Relaxed structures from a DFT study of an N vacancy near the interface of Si3N4 on the polar faces of Al0.25Ga0.75N

They can include metastable forms and reference structures, such as a clean host or a free molecule. Learned potentials proposed many of the starting structures, and made any amorphous part.

A periodic cell (Al20Ga55H21N145Si50, charge -2, net moment 1 μB), relaxed in HSE06:
291
Lattice="11.4786 0 0 -0.4415 11.4701 0 -0.3003 -0.2072 23.7841" pbc="T T T"
H 7.352 10.358 0.055
N 0.02 6.617 0.534
N 9.152 4.392 0.686
N 10.079 1.215 0.756
N 6.945 1.974 0.838
N 3.798 2.705 0.819
N 0.738 3.493 0.83
N 6.062 5.017 0.766
N 4.278 11.064 0.771
N 8.279 7.363 0.923
N 5.211 8.032 0.922
N 2.085 8.895 0.872
N 10.517 9.689 0.883
N 1.598 0.41 1.012
N 3.07 5.796 0.974
N 7.444 10.409 1.056
Ga 8.705 2.462 1.305
Ga 10.114 7.851 1.339
Ga 6.511 0.263 1.445
Ga 3.329 0.886 1.44
Al 0.333 1.657 1.395
Ga 5.646 3.18 1.404
Ga 10.933 4.841 1.387
Ga 7.817 5.558 1.438
Ga 1.756 7.039 1.39
Al 9.21 10.981 1.435
Ga 2.542 4.077 1.454
Al 4.735 6.258 1.457
Ga 3.87 9.322 1.507
Al 0.796 10.184 1.461
Ga 6.959 8.62 1.553
N 0.338 1.746 3.322
N 8.742 2.507 3.319
N 10.944 4.831 3.308
N 10.077 7.819 3.304
N 9.195 10.895 3.336
N 6.501 0.18 3.398
N 3.472 0.938 3.393
N 5.622 3.306 3.362
N 2.549 4.043 3.407
N 7.798 5.531 3.365
N 4.796 6.319 3.378
N 1.703 7.098 3.389
N 3.872 9.304 3.435
N 0.83 10.054 3.369
N 6.92 8.592 3.462
Ga 1.661 0.432 3.934
Ga 6.96 1.997 3.948
Al 3.014 5.815 3.929
Ga 10.067 1.229 3.964
Ga 3.87 2.74 3.996
Ga 0.78 3.509 3.982
Ga 9.181 4.272 3.957
Al 6.056 5.038 3.967
Ga -0.066 6.591 4.012
Ga 8.305 7.323 3.984
Al 5.195 8.062 4.032
Al 2.115 8.836 4.022
Ga 10.521 9.61 3.986
Ga 7.419 10.403 4.018
Ga 4.318 11.126 4.052
N 6.063 5.016 5.842
N 1.674 0.434 5.911
N 10.082 1.201 5.918
N 6.959 1.93 5.916
N 3.864 2.728 5.935
N 0.758 3.533 5.936
N 9.248 4.275 5.896
N 2.971 5.832 5.859
N 8.309 7.324 5.913
N 5.186 8.11 5.913
N 2.153 8.832 5.923
N 10.515 9.602 5.938
N -0.064 6.551 5.967
N 7.4 10.415 5.967
N 4.347 11.105 6.002
Ga 8.741 2.475 6.509
Ga 5.641 3.234 6.533
Ga 2.551 4.039 6.535
Al 10.966 4.791 6.537
Ga 7.844 5.514 6.466
Ga 4.752 6.304 6.525
Al 1.692 7.078 6.515
Al 6.529 0.184 6.551
Ga 3.432 0.942 6.577
Ga 0.369 1.722 6.568
Ga 10.051 7.834 6.612
Ga 6.978 8.594 6.565
Al 3.888 9.339 6.55
Ga 0.813 10.12 6.579
Ga 9.198 10.891 6.568
N 6.529 0.185 8.444
N 8.746 2.458 8.445
N 10.983 4.788 8.427
N 7.779 5.425 8.351
N 1.693 7.088 8.404
N 3.934 9.302 8.439
N 3.412 0.978 8.533
N 0.415 1.694 8.538
N 5.597 3.238 8.48
N 2.602 4.002 8.492
N 4.811 6.303 8.48
N 6.976 8.569 8.51
N 0.834 10.169 8.547
N 9.215 10.895 8.513
N 10.005 7.865 8.566
Ga 9.185 4.27 8.995
Al 6.072 4.985 9.033
Ga 10.085 1.219 9.111
Ga 6.967 1.976 9.086
Al 3.876 2.739 9.11
Ga 0.831 3.518 9.137
Ga 3.006 5.815 9.104
Ga -0.084 6.613 9.072
Al 5.252 8.067 9.078
Ga 2.158 8.845 9.129
Ga 7.432 10.38 9.099
Ga 4.308 11.115 9.078
Al 1.709 0.443 9.183
Ga 8.216 7.17 9.243
Ga 10.539 9.664 9.235
N 9.211 4.299 10.912
N 6.068 4.951 10.919
N 10.082 1.34 11.045
N 3.886 2.767 11.006
N 2.958 5.878 11.046
N -0.096 6.734 10.987
N 5.337 8.094 10.955
N 7.447 10.497 11.039
N 4.273 11.051 11.015
N 1.716 0.498 11.102
N 7.029 1.992 11.053
N 0.819 3.542 11.128
N 2.227 8.819 11.089
N 10.651 9.886 11.241
Ga 7.852 5.695 11.34
Al 8.778 2.599 11.549
Ga 10.95 4.924 11.499
Ga 4.817 6.29 11.547
Ga 6.47 0.181 11.589
Al 0.362 1.748 11.638
Ga 5.656 3.224 11.623
Ga 7.3 8.622 11.589
Al 4.003 9.252 11.604
Ga 3.494 0.981 11.709
Al 1.639 7.108 11.676
Ga 9.942 8.124 11.681
Ga 9.157 11.078 11.743
Ga 2.607 4.089 11.776
Ga 1.008 10.157 11.87
H 0.236 1.557 13.217
H 3.774 1.144 13.298
N 8.92 2.978 13.35
N 8.141 5.848 13.316
N 6.106 0.023 13.424
N 10.816 5.227 13.429
N 5.046 6.112 13.448
N 7.006 8.315 13.475
N 1.424 7.165 13.556
N 10.052 7.882 13.573
N 4.089 8.69 13.556
N 5.583 3.143 13.725
N 2.972 4.298 13.654
N 9.026 0.035 13.792
H -0.003 4.557 13.843
Si 9.152 4.615 13.838
N 1.638 9.849 13.805
H 6.56 3.387 13.916
H 4.296 9.626 13.939
Si 8.435 7.447 13.979
Si 5.519 7.625 14.026
Si -0.183 6.858 14.115
Si 4.576 4.666 14.201
H 0.471 2.693 14.271
Si 2.418 8.354 14.306
H 9.336 11.018 14.331
Si 5.611 1.358 14.437
Si 8.838 1.755 14.529
Si 6.97 11.206 14.482
N 0.577 3.419 14.99
N 7.269 1.406 15.136
Si 2.198 3.925 15.118
Si 0.935 10.619 15.081
N 1.558 0.823 15.335
N 9.201 4.372 15.52
N 10.705 10.667 15.461
N 10.117 1.875 15.701
N 3.395 2.762 15.697
N 5.698 7.669 15.746
N 8.468 7.828 15.716
N 4.676 0.486 15.764
N 6.612 10.194 15.788
N 4.731 4.852 15.933
N -0.358 6.786 15.868
Si 10.612 3.501 15.97
N 2.824 8.053 16.005
Si -0.081 0.833 16.059
Si 3.044 1.199 16.12
H 9.049 5.159 16.133
N 1.972 5.258 16.264
Si 7.049 8.593 16.281
Si 9.825 7.581 16.735
Si 4.389 7.948 16.744
N 1.294 10.037 16.723
Si 4.571 3.36 16.821
Si 5.287 10.881 16.773
H 6.44 2.055 16.913
Si 3.474 5.409 17.048
Si 0.508 5.755 17.002
Si -0.367 10.22 17.092
N 11.055 4.238 17.426
Si 2.515 9.175 17.43
N 4.248 9.595 17.367
N 5.722 2.376 17.566
H 6.825 6.068 17.682
N -0.144 0.34 17.76
N 2.602 1.379 17.759
N 10.319 8.929 17.754
N 9.416 6.444 17.941
N 4.081 6.716 17.948
N 6.846 0.134 18.03
N 3.55 4.023 18.049
N 7.081 8.781 18
H 2.042 0.648 18.168
H 8.73 2.183 18.331
N 0.616 6.748 18.441
Si 7.942 6.012 18.64
Si 7.38 10.376 18.725
N 9.612 2.232 18.83
Si 2.73 2.746 18.771
Si 10.051 3.904 18.86
Si 5.905 1.301 19.012
Si 10.369 0.736 19.161
N 8.359 4.453 19.195
Si 10.58 6.516 19.229
N 2.122 8.849 19.17
N 8.997 10.697 19.285
Si 10.123 9.32 19.459
Si 6.521 8.14 19.566
Si 4.29 6.292 19.671
N 5.015 -0.074 19.817
N 1.384 3.071 19.793
Si 1.613 7.273 19.782
N 3.895 2.267 19.921
N 10.944 4.964 19.907
N 5.434 4.914 20.033
N 2.582 5.88 20.127
N 7.509 6.869 20.091
N 4.914 7.938 20.119
N 6.428 2.496 20.227
N 9.905 7.793 20.157
N 6.676 9.76 20.178
N 2.18 0.325 20.314
Si 7.12 4.07 20.297
N -0.014 9.912 20.413
Si 1.73 10.073 20.403
Si 1.143 4.662 20.465
Si 3.8 0.722 20.644
Si 4.918 3.366 20.611
Si 4.808 9.745 20.657
N 11.027 1.012 20.76
Si 1.144 1.613 20.817
H -0.361 10.777 20.852
Si 8.706 7.363 21.317
N 0.693 7.349 21.395
H 0.142 8.205 21.35
N 3.15 9.889 21.509
Si 7.289 10.078 21.792
N 7.34 4.327 22.039
N 8.455 0.21 22.065
N 0.766 4.796 22.178
N 9.548 6.002 22.197
N 8.194 8.704 22.193
H 7.671 0.831 22.279
N 4.076 0.937 22.324
N 1.669 2.278 22.343
N 4.496 3.634 22.257
N 5.542 10.144 22.261
Si 9.988 1.124 22.409
N 10.106 2.986 22.4
H 5.445 6.128 22.399
Si -0.172 6.209 22.491
Si 8.959 4.358 22.694
Si 5.751 4.739 22.794
Si 4.056 10.822 22.804
Si 3.398 2.399 22.88
Si 0.344 3.291 22.88
H 1.844 8.684 23.636
H 10.159 9.515 23.645
H 7.93 7.331 23.698
H 4.945 7.882 23.688

A periodic cell (Al40Ga110H42N291Si100, charge +3), relaxed in HSE06:
583
Lattice="11.0371 11.4701 0 -11.9201 11.4701 0 -0.3003 -0.2072 23.7841" pbc="T T T"
H -4.191 10.321 0.019
H 7.298 10.293 0.035
N 0.04 6.634 0.53
N -1.723 12.674 0.474
N 9.755 12.671 0.475
N -0.405 18.103 0.543
N -2.305 4.41 0.675
N -2.746 15.882 0.687
N 0.75 3.524 0.835
N 2.125 8.902 0.845
N -0.916 9.684 0.823
N -7.174 11.078 0.771
N 4.306 11.077 0.769
N -4.929 13.453 0.811
N 6.55 13.451 0.806
N -8.089 14.186 0.833
N 3.391 14.186 0.83
N 0.309 14.994 0.838
N -5.828 16.5 0.774
N 5.646 16.498 0.76
N 1.68 20.372 0.849
N -1.36 21.149 0.843
N -3.175 7.374 0.914
N -6.236 8.043 0.912
N 5.25 8.046 0.934
N -3.614 18.843 0.945
N 3.1 5.809 0.979
N -4.009 10.423 1.005
N 7.47 10.416 1.021
N -10.285 11.887 0.968
N 1.195 11.889 0.964
N 2.656 17.277 0.975
Ga -3.175 13.966 1.237
Ga 8.303 13.972 1.236
Ga -1.34 7.86 1.323
Al -2.228 10.97 1.312
Al 9.251 10.974 1.319
Ga -1.779 19.327 1.346
Al 0.404 1.682 1.352
Ga -0.528 4.876 1.387
Ga -3.646 5.576 1.433
Ga 1.784 7.054 1.369
Al 0.837 10.191 1.418
Ga -5.383 11.744 1.418
Ga 6.095 11.746 1.416
Ga -8.556 12.364 1.431
Ga 2.923 12.366 1.43
Al -0.038 13.15 1.353
Ga -6.236 14.662 1.395
Ga 5.245 14.665 1.39
Ga -0.966 16.342 1.393
Al 4.324 17.741 1.448
Ga 1.347 18.523 1.372
Al 0.398 21.66 1.424
Ga 2.576 4.094 1.454
Al 4.764 6.271 1.456
Ga -4.491 8.632 1.538
Ga -7.577 9.33 1.492
Ga 3.898 9.334 1.494
Ga 2.137 15.563 1.454
Ga -4.086 17.042 1.454
Ga 6.99 8.631 1.568
N -2.253 10.939 3.233
N 9.227 10.94 3.245
N 0.355 1.76 3.273
N -2.688 2.518 3.252
N -0.516 4.849 3.303
N -1.378 7.843 3.287
N 0.859 10.078 3.329
N -0.086 13.229 3.274
N -3.128 13.986 3.256
N -0.955 16.318 3.315
N -1.823 19.312 3.326
N 0.418 21.547 3.337
N 2.572 4.054 3.405
N -3.653 5.55 3.36
N -6.651 6.332 3.373
N 4.826 6.332 3.384
N 1.729 7.117 3.372
N -4.531 8.616 3.448
N -7.582 9.323 3.421
N 3.896 9.325 3.425
N -5.394 11.676 3.371
N 6.084 11.677 3.373
N -8.426 12.426 3.383
N 3.053 12.427 3.382
N -6.261 14.793 3.361
N 5.218 14.795 3.354
N 2.132 15.525 3.406
N -4.093 17.022 3.396
N 1.29 18.585 3.378
N 6.953 8.613 3.491
Ga -1.382 1.252 3.935
Ga -2.277 4.292 3.939
Al 3.034 5.83 3.905
Ga -0.935 9.647 3.92
Ga -10.234 11.923 3.903
Ga 1.244 11.918 3.903
Ga -1.822 12.709 3.935
Ga -4.923 13.481 3.915
Ga 6.555 13.49 3.915
Ga -2.71 15.747 3.941
Al 2.604 17.3 3.907
Ga -1.371 21.128 3.926
Ga 0.798 3.526 3.955
Ga -0.038 6.611 3.982
Ga -3.149 7.344 3.966
Al -6.261 8.081 4.006
Al 5.203 8.08 4.011
Al 2.133 8.857 3.991
Ga -4.026 10.434 3.96
Ga 7.454 10.451 3.961
Ga -7.134 11.144 4.027
Ga 4.342 11.148 4.029
Ga -8.022 14.225 3.979
Ga 3.463 14.227 3.98
Ga 0.365 14.989 3.96
Al -5.842 16.523 3.97
Al 5.648 16.529 3.965
Ga -0.466 18.074 3.987
Ga -3.589 18.812 3.997
Al 1.7 20.326 3.994
N 2.996 5.845 5.846
N 2.56 17.313 5.845
N -1.383 1.231 5.895
N 0.772 3.546 5.915
N -2.228 4.303 5.894
N -5.37 5.045 5.854
N -0.035 6.56 5.937
N -3.144 7.362 5.906
N -6.286 8.131 5.89
N 5.178 8.131 5.903
N -9.314 8.854 5.902
N 2.158 8.855 5.898
N -0.946 9.651 5.876
N -4.056 10.456 5.917
N 7.421 10.47 5.931
N -10.228 11.935 5.889
N 1.252 11.933 5.886
N -1.822 12.695 5.895
N -4.932 13.429 5.901
N 6.545 13.434 5.898
N -8.031 14.221 5.929
N 3.453 14.222 5.927
N 0.332 15.016 5.924
N -2.664 15.762 5.91
N -5.827 16.509 5.868
N -1.382 21.131 5.894
N -7.11 11.131 5.984
N 4.367 11.132 5.989
N -0.467 18.027 5.957
N -3.589 18.831 6.005
Ga -4.062 16.971 6.449
Ga 0.385 1.744 6.545
Ga -2.719 2.509 6.5
Ga 2.561 4.052 6.508
Al -0.499 4.805 6.512
Ga -3.604 5.562 6.484
Ga -6.699 6.322 6.501
Ga 4.755 6.318 6.509
Al 1.712 7.096 6.478
Ga -1.369 7.874 6.521
Ga -4.501 8.644 6.492
Ga 6.932 8.687 6.455
Al -7.578 9.367 6.514
Al 3.874 9.376 6.517
Ga -10.633 10.157 6.538
Ga 0.823 10.151 6.534
Ga -2.269 10.911 6.532
Ga 9.213 10.933 6.536
Al -5.372 11.679 6.52
Al 6.096 11.702 6.524
Ga -8.467 12.433 6.548
Ga -0.055 13.205 6.546
Ga -3.159 13.95 6.505
Ga -6.262 14.711 6.522
Ga 5.225 14.737 6.519
Ga 2.132 15.522 6.509
Al -0.932 16.265 6.523
Al 1.298 18.565 6.484
Ga -1.756 19.358 6.497
Ga 3.006 12.44 6.553
N -2.722 2.506 8.448
N -0.489 4.791 8.412
N -3.652 5.557 8.424
N 1.721 7.097 8.374
N -4.533 8.629 8.441
N -7.556 9.331 8.41
N 3.916 9.334 8.415
N -5.382 11.688 8.432
N 6.094 11.689 8.44
N -0.935 16.267 8.435
N 1.285 18.569 8.384
N 0.415 1.702 8.525
N 2.607 4.011 8.476
N -6.65 6.318 8.466
N 4.823 6.321 8.485
N -1.375 7.913 8.466
N 6.934 8.638 8.48
N -10.635 10.189 8.524
N 0.84 10.195 8.513
N -2.269 10.914 8.488
N 9.21 10.919 8.501
N -8.497 12.471 8.517
N 2.979 12.473 8.524
N -0.025 13.173 8.525
N -3.165 13.973 8.46
N -6.291 14.753 8.49
N 5.186 14.759 8.483
N 2.168 15.48 8.478
N -4.101 17.012 8.453
N -1.82 19.383 8.524
Ga -3.618 18.828 8.562
Ga -2.281 4.319 9.016
Al -5.368 5.038 9.039
Ga -0.049 6.603 9.014
Ga -3.166 7.361 9.005
Al -6.25 8.09 9.017
Al 5.192 8.092 9.018
Ga -2.712 15.761 9.019
Al -5.842 16.495 9.031
Ga -0.459 18.063 9.015
Ga -1.391 1.254 9.101
Ga 0.836 3.522 9.12
Ga 2.999 5.814 9.08
Ga -9.313 8.863 9.101
Ga 2.133 8.859 9.092
Ga -4.051 10.405 9.075
Ga 7.432 10.44 9.07
Ga -7.165 11.135 9.051
Ga 4.301 11.141 9.054
Al -10.199 11.933 9.149
Ga -1.827 12.694 9.096
Ga -4.943 13.461 9.083
Ga 6.538 13.488 9.072
Al -8.034 14.227 9.083
Al 3.457 14.23 9.093
Ga 0.413 14.977 9.122
Ga 2.596 17.28 9.075
Ga -0.924 9.69 9.179
Al 1.274 11.923 9.16
Ga -1.356 21.198 9.184
N -2.283 4.32 10.941
N -5.343 5.003 10.935
N -0.027 6.64 10.939
N -3.136 7.382 10.915
N -6.262 8.084 10.907
N 5.177 8.095 10.921
N -5.839 16.461 10.937
N -1.414 1.303 11.048
N 2.951 5.847 11.034
N -4.047 10.411 11.041
N 7.454 10.432 11.05
N 4.27 11.046 11.005
N -7.213 11.051 10.996
N -1.842 12.752 11.043
N 6.598 13.471 11.047
N -8.039 14.239 10.988
N 3.462 14.233 10.998
N -2.731 15.786 10.958
N 2.547 17.297 11.027
N -0.425 18.11 10.953
N 0.813 3.501 11.123
N -9.293 8.809 11.08
N 2.146 8.806 11.065
N -10.224 11.943 11.075
N 1.248 11.922 11.089
N -4.881 13.454 11.066
N 0.374 14.972 11.123
N -0.926 9.752 11.204
N -1.346 21.286 11.217
Ga -0.519 4.87 11.524
Ga -0.935 16.327 11.543
Al 0.352 1.721 11.641
Al -2.691 2.6 11.569
Ga -3.612 5.625 11.577
Ga -6.672 6.273 11.553
Ga 4.735 6.267 11.574
Ga -1.387 7.896 11.6
Ga -4.49 8.592 11.56
Al -7.529 9.266 11.596
Al 3.849 9.287 11.605
Ga -5.452 11.619 11.595
Ga 5.997 11.716 11.588
Al -0.083 13.174 11.644
Al -3.118 13.995 11.578
Ga -6.3 14.627 11.643
Ga 5.224 14.719 11.627
Al 1.643 7.073 11.673
Ga 6.69 8.881 11.706
Ga -8.437 12.442 11.696
Ga 3.025 12.445 11.704
Ga -4.194 16.712 11.738
Al 1.309 18.526 11.68
Ga 2.581 4.06 11.786
Ga -2.346 11.01 11.752
Ga 9.138 11.083 11.819
Ga 2.173 15.52 11.784
Ga -1.373 19.519 11.767
Ga 0.919 10.119 11.87
Ga -10.432 10.19 11.889
H 0.236 1.472 13.214
H -0.21 12.989 13.221
H -8.23 12.584 13.276
H 3.298 12.589 13.285
N -2.536 2.954 13.373
N -0.687 5.199 13.449
N -6.473 6.108 13.45
N 5.038 6.056 13.447
N 6.982 8.194 13.383
N -4.502 8.282 13.447
N -5.826 11.481 13.425
N 5.678 11.49 13.417
N -2.97 14.417 13.378
N -3.406 5.772 13.491
N 1.381 7.15 13.542
N -1.493 7.814 13.491
N -7.419 8.696 13.547
N 4.059 8.662 13.543
N -1.086 16.655 13.463
N -3.783 17.23 13.47
N 0.944 18.652 13.535
N -1.911 19.257 13.498
N 2.941 4.273 13.655
N -6.357 14.586 13.725
N 5.127 14.611 13.722
N 2.501 15.759 13.657
N -9.901 9.848 13.813
N 1.583 9.829 13.806
N -2.895 11.47 13.803
N 8.593 11.478 13.812
H -0.025 4.533 13.875
Si -2.329 4.574 13.928
H -7.203 9.628 13.936
H 6.096 14.865 13.941
H -0.424 15.98 13.892
Si -3.088 7.414 14.008
Si -5.988 7.615 14.043
H 4.265 9.582 13.963
H -5.387 14.828 13.953
Si -2.705 16.012 13.954
Si -3.509 18.878 13.999
Si -0.227 6.838 14.117
Si 5.46 7.563 14.052
Si -7.385 16.086 14.227
Si 4.106 16.129 14.215
Si -0.619 18.272 14.159
H 0.448 2.644 14.31
Si 2.365 8.334 14.319
H 0.019 14.103 14.323
Si 1.958 19.837 14.32
H -2.153 10.977 14.354
H 9.334 11.005 14.387
Si -4.519 11.179 14.487
Si 6.968 11.228 14.506
Si -6.309 12.799 14.468
Si 5.154 12.826 14.452
Si -3.072 13.182 14.57
Si 8.403 13.228 14.575
N 0.548 3.392 15.003
N 0.116 14.858 15.011
Si 2.165 3.906 15.13
Si -10.58 10.616 15.117
Si 0.904 10.601 15.106
N -4.653 12.857 15.138
N 6.821 12.876 15.145
Si 1.74 15.372 15.13
N -10.392 12.284 15.382
N 1.089 12.274 15.37
N -0.799 10.646 15.523
N -1.248 22.128 15.524
N -2.282 4.311 15.591
N -2.703 15.788 15.609
N 5.698 7.655 15.739
N -3.02 7.855 15.712
N -8.547 14.219 15.701
N 2.936 14.21 15.696
N -3.456 19.323 15.687
N -1.376 1.843 15.765
N -5.794 7.659 15.751
N -4.892 10.18 15.79
N 6.593 10.175 15.766
N -7.26 11.944 15.771
N 4.22 11.939 15.758
N -1.812 13.304 15.759
N -0.392 6.788 15.863
N -7.217 16.306 15.945
N 4.253 16.309 15.943
N -0.833 18.249 15.877
Si -0.863 3.466 16.029
N 2.813 8.04 15.996
N -8.673 8.052 15.998
Si -1.289 14.915 16.046
Si -0.095 0.816 16.143
Si -0.533 12.268 16.136
Si -8.894 12.66 16.147
Si 2.582 12.652 16.142
H -2.465 5.09 16.209
N 1.942 5.256 16.249
H -2.86 16.571 16.23
N 1.499 16.728 16.248
Si -4.446 8.589 16.296
Si 7.037 8.595 16.296
Si -1.678 7.58 16.749
Si -7.108 7.934 16.748
Si 4.373 7.927 16.744
N -10.202 10.016 16.741
N 1.288 10.015 16.738
Si -6.208 10.868 16.787
Si 5.269 10.868 16.775
Si 4.09 14.819 16.842
Si -2.12 19.053 16.758
H -5.501 13.534 16.938
H 5.977 13.537 16.93
Si -7.388 14.817 16.85
Si 0.486 5.754 17.008
Si 0.053 17.209 17.029
Si 3.433 5.396 17.057
Si -0.364 10.192 17.147
Si 2.994 16.87 17.057
Si -0.814 21.672 17.149
Si 2.51 9.159 17.449
N -7.244 9.58 17.373
N 4.246 9.572 17.362
N -0.412 4.219 17.466
Si -8.973 9.165 17.452
N -0.849 15.682 17.479
N -6.234 13.833 17.583
N 5.241 13.83 17.575
H -4.668 6.054 17.697
H -5.111 17.516 17.698
N -1.182 8.913 17.785
N -9.33 12.836 17.787
N 2.143 12.833 17.781
N -1.634 20.388 17.78
N -0.147 0.316 17.857
N -2.078 6.43 17.942
N 4.06 6.704 17.945
N -0.585 11.78 17.853
N -2.525 17.897 17.938
N 3.602 18.18 17.949
N -4.404 8.773 18.007
N 7.085 8.77 18
N -5.082 11.596 18.034
N 6.395 11.59 18.021
N 3.492 4.011 18.059
N 3.046 15.479 18.052
H -9.88 12.097 18.197
H 1.59 12.096 18.189
N 0.603 6.752 18.436
N 0.155 18.222 18.441
H -3.194 13.617 18.574
H 8.287 13.623 18.562
Si -3.549 5.996 18.653
Si -4.114 10.365 18.734
Si 7.365 10.368 18.732
Si -3.994 17.46 18.658
Si -9.246 14.206 18.803
Si 2.233 14.203 18.798
Si -1.417 3.896 18.909
Si -1.858 15.358 18.923
N -1.824 2.214 18.973
Si -6.023 12.754 19.018
Si 5.451 12.755 19.01
N -2.264 13.679 18.973
N -3.122 4.433 19.2
Si -0.911 6.518 19.228
N -9.375 8.849 19.182
N 2.112 8.848 19.179
N -3.562 15.901 19.209
Si -1.357 17.985 19.233
Si -1.115 0.69 19.279
N -2.503 10.675 19.348
N 8.974 10.678 19.346
Si -1.554 12.152 19.276
Si -1.374 9.299 19.485
Si -1.818 20.772 19.489
Si -4.979 8.127 19.572
Si 6.5 8.127 19.572
Si 4.273 6.28 19.674
Si 3.83 17.753 19.674
N 1.304 3.034 19.828
Si 1.602 7.269 19.786
N -6.942 11.407 19.811
N 4.537 11.402 19.806
N 0.866 14.506 19.831
Si 1.158 18.741 19.793
N -0.543 4.984 19.931
N -0.986 16.453 19.937
N -8.096 13.765 19.975
N 3.389 13.759 19.961
N -6.497 16.379 20.03
N 4.978 16.378 20.023
N 2.564 5.866 20.12
N -3.983 6.864 20.101
N -6.588 7.929 20.118
N 4.892 7.93 20.113
N 2.117 17.336 20.124
N -4.424 18.334 20.101
N -1.585 7.778 20.168
N -4.841 9.756 20.172
N 6.641 9.755 20.168
N -5.52 13.957 20.23
N 5.96 13.956 20.221
N -2.032 19.248 20.166
Si -4.373 4.058 20.294
Si -4.815 15.527 20.304
N -0.026 9.893 20.427
Si -9.762 10.069 20.423
Si 1.718 10.068 20.419
N -9.783 11.794 20.355
N 1.697 11.795 20.354
N -0.471 21.364 20.43
Si 1.127 4.662 20.469
Si 0.69 16.133 20.476
Si -7.024 14.84 20.619
Si 4.455 14.838 20.61
Si -6.696 9.742 20.654
Si 4.781 9.742 20.652
Si -8.15 12.203 20.656
Si 3.331 12.201 20.651
Si 1.127 1.602 20.908
Si 0.687 13.071 20.908
H -0.829 22.175 20.949
N -0.49 0.935 20.997
H -0.384 10.7 20.952
N -0.931 12.408 20.998
Si -2.788 7.376 21.32
H 0.149 8.224 21.345
Si -3.232 18.847 21.326
N 0.695 7.365 21.395
N 0.248 18.837 21.4
H -0.296 19.697 21.351
N -8.341 9.893 21.517
N 3.139 9.893 21.514
Si -4.217 10.092 21.77
Si 7.259 10.093 21.77
N -4.134 4.325 22.032
N -3.547 11.747 22.017
N 7.932 11.746 22.019
N -4.575 15.798 22.041
N 0.775 4.83 22.183
N -1.934 6.03 22.21
N -3.279 8.743 22.177
N 8.195 8.742 22.183
N 0.331 16.302 22.188
N -2.378 17.503 22.218
N -5.949 10.149 22.255
N 5.529 10.149 22.253
H -4.357 12.303 22.309
H 7.123 12.301 22.314
N -7.855 12.412 22.333
N 3.625 12.412 22.328
N -7.413 15.116 22.273
N 4.063 15.114 22.263
Si -1.669 1.255 22.375
N 1.666 2.296 22.397
N -1.371 3.033 22.382
H -6.02 6.141 22.389
H 5.459 6.143 22.403
Si -2.111 12.725 22.375
N 1.224 13.768 22.397
N -1.815 14.507 22.386
Si -0.169 6.24 22.489
Si -0.613 17.711 22.496
Si -2.523 4.406 22.684
Si -2.965 15.878 22.694
Si -7.428 10.829 22.804
Si 4.05 10.83 22.802
Si -6.159 16.223 22.799
Si 5.318 16.222 22.787
Si 0.367 3.35 22.894
Si -8.501 13.883 22.896
Si 2.979 13.884 22.893
Si -0.075 14.82 22.897
H 1.894 8.684 23.609
H -1.264 9.46 23.585
H 1.448 20.155 23.613
H -1.709 20.918 23.605
H -3.529 7.333 23.689
H -6.506 7.888 23.677
H 4.993 7.893 23.699
H -3.969 18.801 23.718
